Task: estimate the AMSET without the carriers' screening of phonons (r2SCAN's bands fitted to HSE06's, with spin-orbit coupling) result for ZnAs₂Cl₂ [#166] (temperature: 900, bands: hse06, carriers: electrons, doping: 19).
Answer: 1/τ_POP (electrons, pure crystal, 900 K) 249.3 per ps and Seebeck coefficient calculated with AMSET at 900 K and an electron concentration of 10¹⁹ cm⁻³ -521 μV K⁻¹

Q: What does AMSET without the carriers' screening of phonons (r2SCAN's bands fitted to HSE06's, with spin-orbit coupling) give for InBiGe₂Te₆ [#146] (temperature: 900, bands: hse06, carriers: electrons, doping: 19)?
A: The 1/τ_POP (electrons, pure crystal, 900 K) is 183.6 per ps and the Seebeck coefficient calculated with AMSET at 900 K and an electron concentration of 10¹⁹ cm⁻³ is -428 μV K⁻¹.

Q: What does AMSET without the carriers' screening of phonons (r2SCAN's bands fitted to HSE06's, with spin-orbit coupling) give for TlCuS [P4/nmm] (temperature: 900, bands: hse06, carriers: electrons, doping: 19)?
A: The 1/τ_POP (electrons, pure crystal, 900 K) is 233.0 per ps and the Seebeck coefficient calculated with AMSET at 900 K and an electron concentration of 10¹⁹ cm⁻³ is -391 μV K⁻¹.